## antiperovskite La3InO (Pm-3m)
DFT-PBEsol results
bulk elastic modulus: 73 GPa

## Mn4BC (I422)
DFT-PBEsol results
bulk elastic modulus: 351 GPa

## HfTi2NbN4 (Pmm2)
DFT-PBEsol results
bulk elastic modulus: 299 GPa

## CsK4CuO2S (P4/mmm)
MACE-MPA-0 (machine-learned potential) results
bulk elastic modulus: 21 GPa

## TaNbAs2 (Imm2)
PET-OMAD-S (machine-learned potential) results
bulk elastic modulus: 166 GPa

## AlCdInO4 (R3m)
DFT-PBEsol results
bulk elastic modulus: 163 GPa

## SrPtZn2Ga (Imm2)
DFT-HSE06 results
bulk elastic modulus: 63 GPa

## Pt9Al2Sn (P-3m1)
DFT-r2SCAN results
bulk elastic modulus: 240 GPa